Computed values

When HfGa2Al [I4/mmm] is calculated with DFT (r2SCAN), the Fermi-level DOS including spin-orbit effects is 0.26 per eV per atom.
We ran r2SCAN+U+rVV10 on Ag2 Cl6 Mn1 Tl1 [P1] and found that its Fermi-level DOS including spin-orbit effects is 0.19 per eV per atom.
When Au1 C1 Ni1 Sc2 [P4/mmm] is calculated with DFT (r2SCAN), the Fermi-level DOS including spin-orbit effects is 0.59 per eV per atom.
We ran DFT (r2SCAN) on Ga2 Pt2 Sr1 [P4/nmm] and found that its Fermi-level DOS including spin-orbit effects is 0.46 per eV per atom.